DFT results

Formula, Method, max. longitudinal piezo coefficient e [C/m2], Highest longitudinal piezoelectric charge constant d [pC/N], Highest shear-mode piezoelectric charge coefficient [pC/N], abs(dh) [pC/N], Highest longitudinal piezoelectric coefficient g [mV m/N], Largest electromechanical coupling k_t² [%]
CuAu-ordered Ga2SbAs, r2SCAN+rVV10 and r2SCAN, 0.31, 3.1, 5.4, 0.0, 21.6, 0.5